Calculated properties

Compound, Space group, Theory, Remark, Result
AgCuSbO4, Imma, r²SCAN, elastically unstable, 44 component of the elastic stiffness tensor in Voigt notation 58.2 GPa; 55 component of the elastic stiffness tensor in Voigt notation -5.3 GPa; 66 component of the elastic stiffness tensor in Voigt notation 14.2 GPa
monoclinic C14H10IN, #9, r2SCAN+rVV10, -, energy spacing of the two uppermost valence bands 0.00 eV